Computed values

GGA-PBEsol predicts that substitution of Si by S at the coincidence interface formed by the Si-terminated (111) surface of CoSi₂ and the (0001) surface of β-Si₃N₄ (one solute atom per 0.49 nm², matched at 4:1 surface cells, rotated by 0°, Si3N4 strained by -1.2% and -1.2%) (remark: the same calculation in r2SCAN missed its lab check; an idealized interface, with no sites tried inside the Si3N4; the fracture surfaces are metastable) has a Rice-Wang change in work of separation per solute atom, solute on the CoSi₂ fracture surface (negative if embrittling) of -1.72 eV.
r2SCAN+rVV10//rev-vdW-DF2 gives the reaction MoH2Cp2* → MoHCp2* + H* on Mo(110) precovered with 11.4 H per nm² (1.75 nm² cell) (remark: the same calculation in rev-vdW-DF2 missed its lab check on clean surfaces' barriers) a transition-state energy relative to the gas-phase reactant of -3.36 eV.
ωB97X-D3(BJ) gives gaseous Zr(SH)4⁻ (doublet, anion of: tetrakis(sulfanyl)zirconium) a distance from the Zr centre to the nearest ligand S atom of 2.481 Å, a max. central atom-ligand distance d(Zr-S) of 2.502 Å, a smallest ∠(S–Zr–S) of 104 degrees and a widest S–Zr–S angle of 111 degrees.
harmonic transition-state theory on rev-vdW-DF2 gives SiBrI_ads → SiBr_ads + I_ads on silicon-terminated TiSi₂(111) with the C54 structure (remark: this method missed its lab check on barriers; no saddle, as the path falls straight to the products) a log10 of the forward rate coefficient in s⁻¹ at 200 °C of 9.6, a log10 of the forward rate coefficient in s⁻¹ at 300 °C of 10.2, a log10 of the forward rate coefficient in s⁻¹ at 400 °C of 10.6 and a 300 °C reverse rate constant per site at unit coverages, log10(k/s⁻¹) of 8.9.
transition-state theory on r2SCAN+rVV10 gives the reaction Ru(dmpd)2 → C14H21Ru* + H* (by C-H scission; Ru(dmpd)2 = bis(2,4-dimethylpentadienyl)ruthenium) at a full inhibitor layer of bis(dimethylamino)dimethylsilane (bound by SiMe2(NMe2)2 → SiC6H17N2* + ½ H2; 1.9 per nm²) on clean Ru(0001) (1.57 nm² cell, gas at 10 Pa) (remark: not checked against measurements; the inhibitors move aside, over an unknown barrier; with estimated vibrations) an Arrhenius activation energy E_a with the adsorbed state as initial state, T = 250 °C of 1.87 eV, a log10 of the prefactor of the reaction from the adsorbed state in s⁻¹ at 250 °C of 12.3, a log10 of the surface reaction rate constant relative to the adsorbed state, k in s⁻¹, T = 250 °C of -5.7 and a log10 of the reactive sticking probability at 250 °C of -18.0.
ωB97M-V/SMD//B3LYP-D4 predicts that the second transition state in the aqueous cleavage of the Si-O bond of Si(OH)3-OZr(OH)3 (a cluster model of a silicate of Zr) by water (helped by H3PO4) (3 further explicit waters, etchant at 1 mol/L, associative path; at this point: H transfer) has a Wiberg bond index of the Si–O bond to the leaving group of 0.62, an IAO-derived charge of the silicon center of 1.88 e and a leaving O atom charge (IAO) of -0.85 e.
RPBE + harmonic transition-state theory on rescaled rev-vdW-DF2 geometries and vibrations predicts that diffusion of subsurface H toward the Al-terminated Al₃Ta(110) surface (the most weakly bound atom of an adsorbed layer of 10.0 H atoms/nm² (7 per cell), with the others left on the surface, from its most stable site up to 2.15 Å deep to that on the surface, no tunneling) (remark: not checked against measurements) has a base-10 logarithm of the rate constant in s⁻¹ at 200 °C of 10.8, a base-10 logarithm of the rate constant in s⁻¹ at 300 °C of 11.2 and a base-10 logarithm of the rate constant in s⁻¹ at 400 °C of 11.5.
r²SCAN predicts that V_Si near the fully strained Si₀.₅Ge₀.₅/Si(001) heterointerface (2.0 Å into the Si from interface 1, at a site bonded to 4 Si) (remark: one site in one model; one charge is only metastable; a nearby site is lower; a lower state of another sort isn't counted; the same calculation in HSE06 missed its lab check) has a +2/+1 trap level above the Si₀.₅Ge₀.₅ valence band edge of -0.46 eV and a +1/0 trap level above the Si₀.₅Ge₀.₅ valence band edge of -0.34 eV.
binary-encounter-Bethe (BEB) theory on Hartree-Fock orbitals with an ωB97M-V threshold predicts that gaseous GaMe2(GeH3) (name: (germyl)dimethylgallium) (remark: not checked against measurements) has an electron-impact ionization rate constant (Maxwellian EEDF, T_e = 2 eV) of 4.4e-16 m³/s, an electron-impact ionization rate constant (Maxwellian EEDF, T_e = 3 eV) of 3.3e-15 m³/s, an electron-impact ionization rate constant (Maxwellian EEDF, T_e = 5 eV) of 2.1e-14 m³/s and an electron-impact ionization rate constant (Maxwellian EEDF, T_e = 10 eV) of 1e-13 m³/s.
r²SCAN gives Al-terminated L12 Al3Sc(100) with one adsorbed N atom per cell (134 Å² surface cell) an average Al-N bonding distance, added atoms to substrate atoms of 2.00 Å and an average Sc-N bonding distance, added atoms to substrate atoms of 2.41 Å.
ωB97X-D3(BJ) predicts that gaseous Ge(OH) (name: hydroxogermanium) has a ZPE of 0.333 eV.
LAK on r2SCAN geometries gives an O atom (bonded to 1 In, 1 Ga and 1 Zn at 1.86 to 2.21 Å) in low-density a-InGaZnO₄ model with ρ = 4.75 g·cm⁻³ (defect-free, quenched sample 6) (remark: such values missed their lab check; a learned potential made the glass) a ¹⁷O quadrupolar coupling constant C_Q of 3.55 MHz.
HSE predicts that an O atom (bonded to 2 Si at 1.60 Å with an angle of 153°; 4.9 Å into the amorphous SiO2 from the interface) in a stack of SiO2 on diamond(111) (remark: one small model of the interface) has a ground-state IAO charge of O of -0.92 e.
r2SCAN+rVV10 predicts that polar o-HfO₂ with 6.25% of the cations replaced by La and 1.56% of the O sites left vacant as compensation ((111) film at +1% biaxial strain, one quasi-random Hf30La2O63 cell, single domain, axis 1 the long one and 3 along the polarization as counted from fluorite) (remark: not checked against measurements) has a piezoelectric constant e33 of -1.38 C/m2, a piezoelectric constant e31 of -2.05 C/m2, a piezoelectric constant e32 of -1.63 C/m2, a piezoelectric constant e15 of -0.36 C/m2 and a piezoelectric constant e24 of 0.57 C/m2.
transition-state theory on RPBE//r2SCAN+rVV10 predicts that the reaction AlCl3 → AlCl2* + Cl* (dissociative adsorption) on bare Rh(111) (0.99 nm² cell) (remark: r2SCAN+rVV10 missed its lab check on barriers; its electronic state is in doubt; r2SCAN+rVV10's magnetism here may be an artefact) has a log₁₀ of the first-order rate constant for reaction from the adsorbed state, in s⁻¹, at 100 °C of 10.4, a log₁₀ of the first-order rate constant for reaction from the adsorbed state, in s⁻¹, at 200 °C of 10.8, a log₁₀ of the first-order rate constant for reaction from the adsorbed state, in s⁻¹, at 300 °C of 11.1 and a log₁₀ of the first-order rate constant for reaction from the adsorbed state, in s⁻¹, at 400 °C of 11.3.
ωB97X-D3(BJ) predicts that the reactant adduct in the vapor-phase ligand-exchange step CuCl + BH₃ → CuH + BH₂Cl (singlet) has a scissile Cu–Cl bond distance of 2.10 Å, a Mayer bond order of the reaction's scissile Cu–Cl bond of 1.03, a scissile B–H bond distance of 1.22 Å, a Mayer bond order of the reaction's scissile B–H bond of 0.79, a d(Cu–H) for the bond formed by the reaction of 1.82 Å and a bond order (Mayer) of the Cu–H bond formed on going from reactants to products of 0.21.
transition-state theory on r2SCAN+rVV10 (no better than guessing on published processes) predicts that the initial uptake of dichlorobis(cyclopentadienyl)hafnium after the inhibitor bis(dimethylamino)dimethylsilane (100 Pa; a full layer wherever it stays) on clean W(110) compared with amorphous SiO₂ with an OH density of 4.1 nm⁻² (precursor at 10 Pa) (remark: this method missed its lab check on sticking probabilities; first steps on ideal surfaces, not a film's selectivity; one patch of a glass that a learned potential made; the reference surface relaxed to a lower form; the slab has a lower form; this approach missed its lab check on selectivity; uptake on SiO2 may be too high; uptake on W(110) may be too high) has an orders of magnitude by which uptake on W(110) is faster than on SiO₂ at 150 °C of 1.0, an orders of magnitude by which uptake on W(110) is faster than on SiO₂ at 250 °C of 1.0 and an orders of magnitude by which uptake on W(110) is faster than on SiO₂ at 350 °C of 1.1.
r²SCAN gives the bcc Mo(110) / 3 atomic planes of N-terminated rock-salt TiN(111) / hcp Ru(0001) junction (listed from the bottom up, matched at 14:12:15 surface cells, strained by up to 3.8%, each crystal's close-packed rows turned from the last one's by 0° then 19°) (remark: this method missed its lab check; an idealized interface) a work of adhesion (W_adh) of the TiN interlayer to the lower Mo of 5.44 J/m2 and an interfacial adhesion energy of the top Ru on TiN of 2.71 J/m2.
r2SCAN+rVV10 on rescaled rev-vdW-DF2 geometries gives atomic H on the Si-terminated tetragonal MoSi2(112) surface (1.2 H atoms/nm², most stable site) (remark: the same calculation in rev-vdW-DF2 missed its lab check on pure metals) an energy change per hydrogen atom adsorbed from H₂ gas (negative if energy is released) of -0.64 eV.
HSE06 ΔSCF on r2SCAN+rVV10 geometries gives a Mo atom (in C10H24MoN3; bonded to 3 N, and to N of the surface) of the adsorbed product of the step N-H* + Mo(NtBu)2(NMe2)2 → N-Mo(NtBu)2(NMe2)* + HNMe2 on β-Si3N4(0001) with 6.0 NH2 and 6.0 NH per nm² (coverage 0.67 per nm²) (remark: not checked against measurements; the product may have lower forms; less sure for a transition metal in a compound) a core-level Mo 3d5/2 binding-energy shift (relative to Mo bonded to 4 N in gaseous Mo(NtBu)2(NMe2)2) of -0.74 eV.
B2GP-PLYP-D3(BJ)//ωB97X-D3(BJ) gives the gas-phase dipolar dissociation e⁻ + Au(NH₃) → NH₃⁺ + Au⁻ + e⁻ (remark: not checked against measurements) a 0 K thermochemical limit for the reaction of 8.43 eV.
a collision-limit estimate on PBE0-D3(BJ) predicts that the gas-phase reaction HfCl(NH2)3 → Hf(NH2)3 + Cl (remark: not checked against measurements) has a log10(k∞,max/s⁻¹) at 200 °C of -40.8, a log10(k∞,max/s⁻¹) at 300 °C of -30.8 and a log10(k∞,max/s⁻¹) at 400 °C of -23.8.
PBEsol (partly with r2SCAN force constants) + T-matrix and Boltzmann transport gives a substitutional Sb impurity in diamond (C) (neutral, 1 unpaired electron) (remark: the same calculation in r2SCAN missed its lab check; leaves out scattering by the defect's spin or reorientation; rough, as it's largely extrapolated to long waves; rough, as its electronic state depends on the k-points; the force constants are rough; sensitive to a small gap between the defect's levels) a phononic thermal conductivity at 300 K with 1 × 10²¹ defects per cubic centimetre of 107 W m-1 K-1.
PBEsol ΔSCF on r2SCAN+rVV10 geometries predicts that an Al atom (in C3H9Al, which has no bond to the surface; bonded to 3 C) of the adsorbed product of the step O-SiMe3* + Al2Me6 → O-Al2Me5* + SiMe4 (earlier: SiMe3(NMe2) binds at O-H and loses NMe2 as HNMe2) on hydroxylated α-Al₂O₃(0001) surface with 15.3 bridging OH groups per nm² (coverage 0.73 per nm²) (remark: not checked against measurements; the product may have lower forms) has a core-level Al 2p3/2 binding-energy shift (relative to Al bonded to 4 C in gaseous Al2Me6) of -1.68 eV.